First-principles data

According to rev-vdW-DF2, the δ-Ni2Si(100) slab in which one Ni atom 4.4 Å below the Ni-terminated surface is replaced by S (unit cell with b < a < c) has a height of S above the clean surface's top atoms of -3.82 Å, a displacement of S from the lattice site of 0.61 Å, a distance from S to the nearest Ni of 2.22 Å, a distance from S to the nearest Si of 2.52 Å, a Bader charge of S of -0.64 e and a largest displacement of a host atom of 0.43 Å.
At the PBEsol on rescaled r²SCAN geometries level, H bound to the Ti vacancy in AlTi (space group No. 123) (H coordinated by 3 Ti and 2 Al) (remark: not checked against measurements; run without spin, though r2SCAN would give the crystal moments) shows a binding energy of interstitial H to the vacancy (positive if they attract, without zero-point energy) of 0.20 eV and a binding energy of interstitial H to the vacancy (positive if they attract, with zero-point energy from r2SCAN) of 0.20 eV.
According to optB88-vdW//rev-vdW-DF2, N(CH3)3* + O* → CH3N(CH2)CH3* + OH* on Ru(0001) (remark: the same calculation in rev-vdW-DF2 missed its lab check) has an activation barrier from the separately adsorbed reactants of 1.65 eV.
At the HISS + transition-state theory with r²SCAN prefactors level, a single H2 molecule in an interstitial position in amorphous 2:1 In-Ga oxide (averaged over void-adjacent sites) (remark: a learned potential made the glass; not checked against measurements) shows a log10 of the lowest-barrier hop's rate per second (charge 0, from H2 to one H on metal and a hydroxyl, at 100 °C) of 2.3, a log10 of the lowest-barrier hop's rate per second (charge 0, from H2 to one H on metal and a hydroxyl, at 250 °C) of 5.2 and a log10 of the lowest-barrier hop's rate per second (charge 0, from H2 to one H on metal and a hydroxyl, at 400 °C) of 6.8.
At the PBE0-D3(BJ)//ωB97X-D3(BJ) level, the gas-phase dissociation GaCl2(OtBu) → GaCl2 + OtBu (remark: not checked against measurements) shows a bond dissociation energy at 0 K of 3.55 eV.
At the rev-vdW-DF2 level, Al(CH3CH(CH2)CH3)2I* on Al-terminated Al3Ti(110) (remark: some starts fell apart, so it may be short-lived) shows a shortest bond from adsorbate Al to surface Al of 2.65 Å, a shortest bond from adsorbate Al to surface Ti of 2.82 Å, a shortest bond from adsorbate C to surface Al of 2.27 Å, a shortest bond from adsorbate I to surface Al of 2.77 Å, a longest Al-C bond length within the adsorbate of 2.23 Å and a longest C-C bond length within the adsorbate of 1.54 Å.
At the r²SCAN+rVV10 level, a single Mo adatom on Cu(100) with Ag in a quarter of its top layer (remark: the adatom is metastable, as it's lower once it enters or rearranges the surface; the added element's arrangement is assumed) shows an energy change on exchange with a surface atom of -0.228 eV.
According to LAK on r²SCAN geometries, an O atom (neighbours Ga at 1.83 Å (which has 4 O), Ga at 1.86 Å (5 O), Zn at 2.11 Å (5 O); 3.39 Å from the defect) at an O vacancy (charge 0; the missing O was bonded to 2 In and 2 Zn; nearest metals In at 2.0 Å, In at 2.2 Å, Zn at 2.6 Å, Zn at 3.1 Å and In at 3.7 Å) in amorphous In-Ga-Zn-O (In:Ga:Zn = 2:1:2) (remark: such values missed their lab check; a learned potential made the glass; it may ionize in a larger cell) has a quadrupole coupling C_Q of ¹⁷O of 3.46 MHz and a field-gradient asymmetry η of 0.32.
According to rev-vdW-DF2, cyclo-CH(SiCl2)CHCHCHCH adsorbed on the Co/Si-terminated CoSi(100) surface has a shortest bond from adsorbate Si to surface Co of 2.21 Å, a shortest bond from adsorbate C to surface Co of 2.07 Å, a shortest bond from adsorbate C to surface Si of 1.98 Å, a longest Cl-Si bond length within the adsorbate of 2.13 Å, a Si-C bond length within the adsorbate of 1.93 Å and a longest C-C bond length within the adsorbate of 1.54 Å.
According to RPBE + dilute-defect thermodynamics, an aluminum-on-nickel antisite (Al_Ni) in AlNi (space group No. 221) (remark: not checked against measurements) has an effective (Arrhenius) formation energy at 300 °C (stoichiometric crystal) of 1.98 eV, an effective (Arrhenius) formation energy at 300 °C (0.2 at.% excess Al) of 0.75 eV and an effective (Arrhenius) formation energy at 300 °C (0.2 at.% excess Ni) of 2.59 eV.
According to ωB97M-V//ωB97X-D3(BJ), the gas-phase dissociation ZrCp(NH2)3⁻ → ZrCp(NH2)2 + NH2⁻ (remark: not checked against measurements; more diffuse functions might bind the anion more; the ion is at best metastable) has a dissociation energy at 0 K of 2.93 eV.
At the r²SCAN + spin-orbit coupling level, Be2Nb3 (space group No. 127) (remark: not checked against measurements) shows a ballistic conductance per area (across the (001) plane) of 0.890 ×10¹⁵ S/m², a ballistic conductance per area (across the (100) plane) of 0.733 ×10¹⁵ S/m², a ballistic conductance per area (across the (110) plane) of 0.679 ×10¹⁵ S/m², a ballistic conductance per area (across the (101) plane) of 0.875 ×10¹⁵ S/m², a ballistic conductance per area (across the (111) plane) of 0.852 ×10¹⁵ S/m² and a ballistic conductance per area (mean over all planes) of 0.789 ×10¹⁵ S/m².
At the r2SCAN meta-GGA level, a hydrogen interstitial defect neighboring a native oxygen interstitial (H_i–O_i) in quartz (SiO2) (space group No. 154) (charge -1, C1 symmetry, local vibrational mode: the only one, mainly a stretch of O-H) shows an isotope shift of the harmonic wavenumber (D in place of the defect's H) of -1048.1 cm-1, a harmonic H/D wavenumber ratio (D in place of the defect's H) of 1.375 and an isotope shift of the harmonic wavenumber (¹⁸O in place of ¹⁶O at an O 0.96 Å from the defect's H) of -12.1 cm-1.
At the HSE06 on r²SCAN geometries level, an O atom (bonded to 2 In and 1 Ga at 1.86 to 2.17 Å) in amorphous In-Ga oxide (In:Ga = 1:1) (defect-free, quenched sample 2) (remark: such values missed their lab check; a learned potential made the glass) shows a quadrupole coupling C_Q of ¹⁷O of 5.66 MHz.
At the r²SCAN+rVV10 level, Sc/1H-WS2 free-standing monolayer with a four-S vacancy cluster made of two adjacent empty columns (one Sc atom) (remark: this method missed its lab check) shows a binding energy (at its deepest site, against the free atom, positive if bound) of 5.08 eV, an energy relative to the free atom (at the transition state for passing through) of -2.04 eV, an energy relative to bulk Sc (at its deepest site) of -0.88 eV, an energy relative to bulk Sc (at the transition state for passing through) of 2.16 eV, an energy relative to an adatom on the pristine sheet (at its deepest site) of -3.21 eV and an energy relative to an adatom on the pristine sheet (at the transition state for passing through) of -0.17 eV.
At the transition-state theory on rev-vdW-DF2//r²SCAN+rVV10 level, the reaction O-H* + HfCp2Me2 → O-Hf(C5H5)2Me* + CH4 (HfCp2Me2 = bis(cyclopentadienyl)dimethylhafnium) at a full inhibitor layer of butanethiol (bound by BuSH + OH* → C4H9S* + H2O; 3.3 per nm²) on amorphous HfO2 film surface with an areal OH density of 6.7/nm² (surface cell area 1.19 nm², p = 10 Pa) (remark: not checked against measurements; a spectator ligand has slipped on or left its metal; a surface atom is drawn up, over an unknown barrier; an unconfirmed saddle; one patch of a glass that a learned potential made; the separated products may be too high; with estimated vibrations) shows a log10 of the net rate per site in s⁻¹, ignoring competing reactions (150 °C) of -22.5, a log10 of the net rate per site in s⁻¹, ignoring competing reactions (250 °C) of -18.7 and a log10 of the net rate per site in s⁻¹, ignoring competing reactions (350 °C) of -16.1.
At the RPBE + dilute-defect thermodynamics level, Mo3Al8 (space group No. 12) (Al-rich by 0.2 at.%, β = 101°) (remark: the same calculation in r2SCAN missed its lab check on diffusion in compounds) shows an effective activation energy at 300 °C of diffusion by the Al vacancy, formation plus migration (along c) of 3.44 eV and an effective activation energy at 300 °C of diffusion by the Al interstitial, formation plus migration (along c) of 4.35 eV.
At the ωB97M(2) with measured sublimation enthalpies and rev-vdW-DF2's formation energy of the solid level, the reaction Ni(CH2CHCH2)Cp(g) + 2 SiH4(g) → NiSi2(s) + CpH(g) + CH3CHCH2(g) + 3 H2(g) (remark: the same calculation in ωB97M-V missed its lab check) shows a reaction enthalpy at 298 K of -0.99 eV.
According to collision-limit rate theory on r²SCAN-D4//ωB97X-D3(BJ), the ligand-exchange pathway from TiCl4 + AlH3 to TiHCl3 + AlH2Cl in the gas phase (remark: not checked against measurements; no saddle was found, and the real rate may be far lower) has a log10 of an upper bound on the rate constant in cm³ molecule⁻¹ s⁻¹ (100 °C, high-pressure limit) of -10.6, a log10 of an upper bound on the rate constant in cm³ molecule⁻¹ s⁻¹ (200 °C, high-pressure limit) of -10.1, a log10 of an upper bound on the rate constant in cm³ molecule⁻¹ s⁻¹ (300 °C, high-pressure limit) of -9.7 and a log10 of an upper bound on the rate constant in cm³ molecule⁻¹ s⁻¹ (400 °C, high-pressure limit) of -9.5.
According to HSE06 hybrid DFT, manganese substituting for aluminum (Mn_Al) in ordered In0.125Al0.875N (space group No. 8) (alloy with ordered site occupancy, 4b crystallographic site with 4 adjacent nitrogen atoms, 1.90 Å away on average) (remark: this method missed its lab check on levels) has a zero phonon line (electron capture at charge 0) of 2.35 eV, a relaxation energy (electron capture at charge 0) of 0.82 eV, a mean phonon energy (electron capture at charge 0) of 84 meV, a lower bound on the Huang Rhys factor (electron capture at charge 0) of 9.7, a classical barrier to nonradiative capture (electron capture at charge 0) of 0.72 eV and an emission peak if radiative (electron capture at charge 0) of 1.54 eV.
According to RPBE, an isolated Sb adatom on clean Ta-terminated θ-TaN(0001) (remark: the same calculation in r2SCAN+rVV10 missed its lab check on barriers) has a hopping diffusion barrier in the easiest direction of 0.465 eV.
According to optB88-vdW//rev-vdW-DF2, the reaction W(N(CH3)2)2* → W(CH3NCH2)(N(CH3)2)* + H* on W(110) (remark: the same calculation in rev-vdW-DF2 missed its lab check) has an activation barrier from the adsorbed reactant of 1.03 eV.
According to r²SCAN-D4//ωB97X-D3(BJ), the gas-phase dissociative electron attachment e⁻ + CH2SiMe3 → SiMe3 + CH2⁻ (parent molecule: trimethylsilylmethyl radical) (remark: not checked against measurements) has a thermochemical threshold energy at 0 K of 3.61 eV.
At the r²SCAN-D4//ωB97X-D3(BJ) level, the gas-phase dissociative ionization e⁻ + i-C3F7OCH3 → CH3OCFCF3 + CF3⁺ + 2 e⁻ (parent molecule: heptafluoroisopropyl methyl ether) shows a thermochemical threshold energy at 0 K of 12.54 eV.
At the ωB97M-V//ωB97X-D3(BJ) level, the gas-phase ion-pair formation e⁻ + Co(CO)(NO) → Co(NO)⁻ + CO⁺ + e⁻ (remark: not checked against measurements; spin-contaminated) shows a thermochemical threshold energy at 0 K of 14.52 eV.
At the ωB97M-V/SMD//B3LYP-D4 level, the aqueous cleavage of the Ga-P bond of Ga(OH)2(H2O)-PH2 (a cluster model of GaP) by water (4 further explicit waters, in pure water, hydrolysis) (remark: this method missed its lab check; in ωB97M-V/SMD it lies below a neighboring minimum, so is no barrier from that side; includes the metal's uptake of water; the metal may hold too few waters) shows a Gibbs energy of the second transition state relative to the separated reactants (Ga-P breaks, 25 °C) of 4.3 kJ/mol.
According to DFT (PBEsol), the [11-2]-oriented open step edge on the (111) face of CoSi2 (fluorite structure, unreconstructed, terrace ending in a whole Si-Co-Si layer, one layer high, from the vicinal (132) surface with terraces 7.5 Å wide, third lowest-energy edge termination in PBEsol at midway chemical potentials, whose least coordinated atom is Co with 4 neighbours, with 1 fewer Si atom per period than the crystal and its terraces would have, mean over the Si atoms with 7 neighbours within 2.76 Å) has an outward displacement from the bulk site (normal to the vicinal surface) of -0.03 Å and a mean change in its bond lengths from the bulk of -0.9 %.
At the a collision-limit estimate on PBE0-D3(BJ) level, the gas-phase reaction NbCl5(NH3) → NbCl5 + NH3 (remark: not checked against measurements) shows a log10 of an upper bound on the high-pressure rate constant in s⁻¹ (200 °C) of 4.5, a log10 of an upper bound on the high-pressure rate constant in s⁻¹ (300 °C) of 6.5 and a log10 of an upper bound on the high-pressure rate constant in s⁻¹ (400 °C) of 7.8.
According to LAK on r²SCAN geometries, an In atom (neighbours O at 2.07, 2.10, 2.21, 2.21 and 2.27 Å; nearest metal Zn at 3.37 Å; 4.42 Å from the defect) at an O vacancy (charge +1; the missing O was bonded to 2 In and 2 Zn; nearest metals In at 1.8 Å, In at 2.3 Å, Zn at 2.5 Å, Zn at 2.9 Å and Zn at 2.9 Å) in a-InZnO (In:Zn = 1:3) (remark: not checked against measurements; a learned potential made the glass; it may ionize in a larger cell; the isotropic part lacks core polarization; this form is never the stable one in HSE06) has an isotropic ¹¹⁵In hyperfine coupling of 55.7 MHz, a principal ¹¹⁵In hyperfine value (smallest in size) of 55.2 MHz, a principal ¹¹⁵In hyperfine value (middle in size) of 55.6 MHz and a principal ¹¹⁵In hyperfine value (largest in size) of 56.3 MHz.
According to RPBE + defect scattering theory, Cl substituting for Nb in an off-center position in Nb (space group No. 229) has a residual resistivity in the dilute limit of 6.01 μΩ cm per at.%.
According to LAK on r²SCAN geometries, a Zn atom (bonded to 4 O; 3.66 Å from the defect) at an O vacancy holding two H (charge +2; as one H on metal and a hydroxyl; the missing O was bonded to 2 Ga and 1 Zn; nearest metals Ga at 1.8 Å, Ga at 1.9 Å, Zn at 2.1 Å, Ga at 2.5 Å and Ga at 3.7 Å) in amorphous In-Ga-Zn-O (In:Ga:Zn = 2:1:1) (remark: such values missed their lab check; a learned potential made the glass) has a quadrupole coupling C_Q of ⁶⁷Zn of 30.2 MHz.
According to CCSD(T)//ωB97X-D3(BJ), the gas-phase ion-pair formation e⁻ + BMeF → BMe⁺ + F⁻ + e⁻ (remark: not checked against measurements) has a thermochemical threshold energy at 0 K of 11.37 eV.